CaCoSi (P4/nmm) was studied in DFT-LDA, where its density of states N(E) averaged over approximately E_F ± 0.4 eV equals 0.641 states/eV per atom. Within DFT (PBEsol), MoWFe2Pt4 (P4/mmm) (2 + 2 superlattice) is found to have a density of states N(E) averaged over approximately E_F ± 0.4 eV of 0.742 states/eV per atom, a near-E_F spin polarization of -27.72 %, a maximum local spin moment of 2.904 μB and an orbital magnetic moment of the most magnetic element of 0.072 μB. Within SCAN, Hg3ZnS2Te2 (P3m1) is found to have a R(589 nm) of 30.12 %, a n at 589 nm of 3.305, an imaginary refractive index (589 nm) of 0.621, a n at 193 nm of 1.865 and an imaginary refractive index (193 nm) of 1.951. Within rev-vdW-DF2, Zr2Sn2S5Se2Te (P3m1) (4 + 4 superlattice) is found to have an E_f of -0.95 eV atom⁻¹.